Crystal & Method & Surface energy (E$_{surf}$) [J/m^2] & Threshold chemical potential for clearing [eV] & Averaged surface stress [N/m] & Distance from a phase boundary [eV] & Segregation energy E$_{seg}$ [eV] \\
\hline
Ge in Si(001) at −1% strain under As at Δμ = −0.1 eV & r²SCAN & 0.492 & -0.975 & 1.85 & 0.87 & -0.00341 \\